First-principles data

(11-20) Ir2MgZn6 surface (space group R-3m), slab thickness = 7.3 Å / r²SCAN / mean nearest-neighbor separation: 2.495 Å / film thickness measured between the outermost atomic centers: 6.117 Å / minimum atomic pair distance r_min: 2.413 Å
(11-20) hexagonal perovskite Cl3CsV surface, slab thickness = 14.4 Å / HSE (remark: not the ground state) / mean nearest-neighbor separation: 2.692 Å / film thickness measured between the outermost atomic centers: 14.12 Å / minimum atomic pair distance r_min: 2.456 Å